Computed values

V_N in wurtzite aluminum nitride (charge +2, spin 1/2, about C3v symmetry, nucleus: Al with 4 N at 1.86 to 1.93 Å, 5.1 Å from the atom with the most spin, mean of 3 alike) was studied in PBEsol on HSE06 geometries, where its e²qQ/h of ²⁷Al equals 6.40 MHz and its atomic spin population (Voronoi partitioning) equals 0.002 electrons. A vacancy of O next to interstitial H in α-Al2O3 in R-3c (charge 0, spin 1/2, about C1 symmetry, nucleus: Al with 5 O at 1.87 to 2.02 Å, with the most spin) was studied in r2SCAN on HSE06 geometries (remark: this charge is never the stable one), where its e²qQ/h of ²⁷Al equals -5.65 MHz and its atomic spin population (Voronoi partitioning) equals 0.275 electrons.